First-principles data

Calculations on D019 MoIr3 with GGA-PBEsol yield a lattice constant a of 5.481 Å and a lattice constant c of 4.370 Å. In the lab, it shows a = 5.487, c = 4.385 Å (MgCd3 type).
With HSE, we obtain for Mo_Cr in L12 CrNi3 (substitution level 1/8) a density of states within about 0.4 eV of the Fermi level of 0.402 states/eV per atom, a spin polarisation near the Fermi level of 18.07 %, a net spin moment of the cell of 37.81 μB and a largest spin moment on one atom of 3.322 μB.
Calculations on a (11-20)-oriented surface of Sc4Ru2PdGa in R-3m (t_film = 11.4 Å) with WC yield a work function of 3.37 eV.
Calculations on Fe_Ni⁰ (next to 2 Fe, 2 Ga and 8 Ni) in FeNi6Ga in P4/mmm (32-atom supercell, referenced to the pure elements) with GGA-PBEsol yield a defect formation energy of 0.30 eV.
Calculations on Se_Br in CsO3Br in R3m (substitution level 1/9) with AM05 yield a net spin moment of the cell of 1 μB and a largest spin moment on one atom of 0.186 μB.
With mBEEF, we obtain for a two-dimensional crystal of Sn2PtS6 in C2/m (2 monolayers) a computed smallest direct gap of 2.128 eV.
Calculations on Pb_Ga in Ni2AuGa in P4/mmm (substitution level 1/8) with BEEF-vdW (remark: doubtful: the average over energy may be far from the value at the Fermi level itself, and can even change the other way) yield a density of states within about 0.4 eV of the Fermi level of 0.454 states/eV per atom.
Calculations on SnPtO4 in Cmmm with SevenNet-0 (machine-learned potential) yield an energy of formation of -1.05 eV per atom.